DFT results

formula & case & functional & remark & result \\
\hline
amorphous In-Zn-O with In:Zn = 1:2 & Zn atom (bonded to 4 O at 1.91 to 2.05 Å), pristine, quenched model 2 & HSE06 on r2SCAN geometries & such values missed their lab check; a learned potential made the glass & nuclear quadrupole coupling constant C_Q of ⁶⁷Zn 40.0 MHz \\
TiN(111) fully covered by NH groups sitting where the next N atoms would be & reaction N-H* + RuO4 → N* and (RuO4·H)*, 0.93 nm² of surface per supercell & r2SCAN+rVV10 & this method missed its lab check on barriers; a structure isn't fully relaxed; includes a rearrangement of the surface & surface reaction barrier starting from the adsorbed state 0.47 eV \\
amorphous InGaZnO$_{4}$ with 6.9×10¹⁴ OH/cm² & reaction [C4H9S]* + Ru(EtCp)2 → EtCp* + [C4H9S]Ru(EtCp) (Ru(EtCp)2 = bis(ethylcyclopentadienyl)ruthenium) at a full inhibitor layer of butanethiol (bound by BuSH + OH* → C4H9S* + H2O; 5.2 per nm²), less one molecule per cell,, supercell area 1.16 nm², p$_{gas}$ = 10 Pa & transition-state theory on rev-vdW-DF2//r2SCAN+rVV10 & not checked against measurements; a lower path may exist; from a constrained structure, not a true saddle; one patch of a glass that a learned potential made; the slab has a lower form; with estimated vibrations & log10 k$_{fwd}$ (k$_{fwd}$ in s⁻¹, adsorbed reactant) at 250 °C -30.1 \\
methylated a-SiO$_{2}$ representing SiOCH, with surface densities of 2.8 nm⁻² for Si-CH$_{3}$ and 1.4 nm⁻² for OH & reaction OH* + CF3COOH → O2CCF3* + H2O, 1.45 nm² of surface per supercell & r2SCAN+rVV10 & this method missed its lab check on barriers; one patch of a glass that a learned potential made; the slab may have a lower form & surface reaction barrier starting from the adsorbed state 1.01 eV; transition-state energy relative to the separated reactants 0.18 eV \\
the reaction CH3NCH(O)O* → CH3N* + HCOO* on Cu(111) & - & rev-vdW-DF2 & not checked against measurements & surface reaction energy ΔE, each adsorbate in its own cell -1.12 eV \\
hydroxylated hexagonal La$_{2}$O$_{3}$(0001) with a surface OH concentration of 10.0 × 10¹⁴ cm⁻² & Hf atom (in Cl3Hf; bonded to 3 Cl, and to 3 O of the surface) of the adsorbed product of the step O-H* + HfCl4 → O-HfCl3* + HCl, surface coverage 0.83 nm⁻² & r2SCAN+rVV10 & one of several forms of this termination; the surface is metastable, as it has a lower form; the product may have lower forms & minimum Hf–Cl bond length 2.46 Å; Hf-Cl bond length (max) 2.50 Å; minimum adsorbate–substrate bond length d(Hf–O) 1.95 Å; maximum Hf–O bond distance to the substrate 2.17 Å; perpendicular height above the outermost heavy atom of the adsorbate-free substrate 0.9 Å \\
ferroelectric orthorhombic HfO$_{2}$ & Ar interstitial & G0W0 from r2SCAN + r2SCAN relaxation energies & the carriers may be the host's own; a lower state may be missing; the host's gap may be too narrow; the carriers probably lie mostly on the host's atoms; the guest may have taken a host atom's site; not converged with the cell's size; not checked against measurements & trap level E$_{t}$ − E$_{v}$ (0/2+) 1.70 eV \\
a-Al$_{2}$O$_{3}$ with OH coverage of 7.2 nm⁻² & N atom (bonded to 2 H and C, and to Al of the surface) of intact adsorbed tBuNH2, surface coverage 0.90 nm⁻² & HSE06 ΔSCF on r2SCAN+rVV10 geometries & not checked against measurements; one small patch, and a learned potential made the glass; the surface is metastable, as it has a lower form & core-level N 1s binding-energy shift (relative to N bonded to 2 H and C in gaseous tBuNH2) 1.20 eV \\